DFT results

Q: What does r2SCAN+rVV10 give for Ti3O3N2 (Cmcm)?
A: The density ρ is 4.02 g/cm³, the E_hull (compound itself excluded from the hull) is 26 meV/atom and the E_coh per atom is 6.76 eV per atom.

Task: estimate the r2SCAN result for YFe5Al7 (Imm2).
Answer: maximum local magnetic moment 2.69 Bohr magnetons, magnetic polarization J 0.65 T, absolute spin polarisation at the Fermi level 24 % and E(lowest non-FM order) − E(FM) 15 meV per magnetic atom
Measurements on YFe5Al7 (I4/mmm) find a saturation moment per atom of 0.446 μB (iron magnetization per formula unit).

Q: What does r2SCAN give for HfAu2 (001) (I4/mmm)?
A: The r2SCAN-calculated energy of nondissociative adsorption of H2O is -0.25 eV.

Task: estimate the r2SCAN result for Ca3Cu4 (Immm).
Answer: density ρ 4.07 g/cm³, E_hull (compound itself excluded from the hull) 22 meV/atom, E_coh per atom 3.21 eV per atom and DOS(EF) 0.46 per eV per atom

Task: estimate the r2SCAN result for Bi7FeAl8(BO3)16 (C2).
Answer: rigidity modulus 19 GPa and Young's modulus 48 GPa

Q: What does r2SCAN give for the (10-17) surface of Pb2SbI (R-3m)?
A: The surface formation energy is 0.2 J/m2.

Q: What does r2SCAN+rVV10 give for PbLa5Te4 (I4/m)?
A: The density ρ is 6.84 g/cm³, the E_hull (compound itself excluded from the hull) is -7 meV/atom, the E_coh per atom is 5.11 eV per atom and the DOS(EF) is 0.54 per eV per atom.

Q: What does r2SCAN give for Y12Cu5Sb (Immm)?
A: The formation enthalpy is -0.3 eV per atom.

Task: estimate the r2SCAN result for YFe2B2 (I4/mmm).
Answer: formation enthalpy -0.3 eV per atom

Task: estimate the r2SCAN result for CeFeB4 (211) (Pbam) (remark: on (211), with the saddle 0.24 eV below the gas).
Answer: dissociative adsorption barrier of gas-phase NH3 (r2SCAN) 0.00 eV

Q: What does r2SCAN give for MgHf3N4 (Pm-3m)?
A: The formation enthalpy is -1.9 eV per atom.

Q: What does r2SCAN give for the (112) surface of Ti2AuAl (I4/mmm)?
A: The surface formation energy is 1.8 J/m2.